Calculated properties

## Ba<sub>2</sub>RhOF<sub>6</sub> [Cc]
r2SCAN results
vib. free energy (50 K): 46 meV atom⁻¹
vib. free energy (100 K): 44 meV atom⁻¹
vib. free energy (200 K): 29 meV atom⁻¹
vib. free energy (298 K): 5 meV atom⁻¹
vib. free energy (600 K): -108 meV atom⁻¹
vib. free energy (1000 K): -316 meV atom⁻¹

## Cd<sub>2</sub>SnSiAs<sub>4</sub> [I-4]
r2SCAN+rVV10 and r2SCAN results
elastic tensor component C<sub>11</sub>: 91.9 GPa
elastic tensor component C<sub>12</sub>: 49.4 GPa
elastic tensor component C<sub>13</sub>: 52.3 GPa
elastic tensor component C<sub>33</sub>: 83.3 GPa
elastic tensor component C<sub>44</sub>: 40.0 GPa
elastic tensor component C<sub>66</sub>: 37.6 GPa

## BEL [C2/c]
r2SCAN results
ν of the strongest IR band: 607 1/cm
maximum IR mode intensity: 1073 km/mol
total infrared intensity: 8345 km/mol
highest polar LO phonon frequency: 909 1/cm

## Nb<sub>6</sub>AlTe [Pm-3]
r2SCAN results
average self-force constant of Nb: 142 N/m
average self-force constant of Al: 122 N/m
average self-force constant of Te: 180 N/m